Q: What does r2SCAN+rVV10//rev-vdW-DF2 give for the reaction Si2H6* → 2 SiH3* on Ni/Si-terminated NiSi(010) (axes b < a < c) (remark: the same calculation in rev-vdW-DF2 missed its lab check)?
A: The transition-state energy referenced to the vapour-phase reactant is -1.37 eV.